Computed values

Ba3SnP3 (P21/c), neutral Ba vacancy, site 4e at 0.23 0.57 0.2, Ba-rich by r2SCAN+rVV10 -> unrelaxed formation energy 4.54 eV, change of net moment 0.0 μB
triclinic Ba2B10O17 (P-1, no. 2), neutral O vacancy defect, O-rich chemical potentials, position 2i, (x, y, z) = (0.35, 0.4, 0.47) by r2SCAN meta-GGA -> unrelaxed formation energy 6.96 eV, change of net moment 0.0 μB
antiperovskite Y3SnC, neutral Sn vacancy defect, Sn-rich regime by r2SCAN meta-GGA -> unrelaxed formation energy 4.82 eV
hexagonal Ni2SbTe2 (P63/mmc, no. 194), neutral Te vacancy defect, Te-rich regime by r2SCAN+rVV10 -> unrelaxed formation energy 2.12 eV, change of net moment 0.0 μB
orthorhombic SrMgGe (Pnma, no. 62), neutral Ge vacancy defect, Ge-rich regime by r2SCAN meta-GGA -> unrelaxed formation energy 3.21 eV, change of net moment 1.9 μB
Ba5Si2As (I4/mcm), neutral Si vacancy, Si-rich by r2SCAN meta-GGA (remark: Another defect let the crystal relax to a form that is 6 meV per atom lower, so the crystal is unstable at 0 K, and these numbers are for the undistorted form) -> unrelaxed formation energy 2.27 eV, change of net moment 1.4 μB
orthorhombic Ca2AlF7 (Pnma, no. 62), neutral F vacancy defect, F-rich growth conditions, 4c site at fractional coordinates (0.1, 0.25, 0.63) by r2SCAN meta-GGA -> unrelaxed formation energy 7.00 eV, change of net moment 1 μB
monoclinic Sc4MgO (C2/c, no. 15), neutral Mg vacancy defect, Mg-rich regime by r2SCAN meta-GGA -> unrelaxed formation energy 2.00 eV, change of net moment -3.7 μB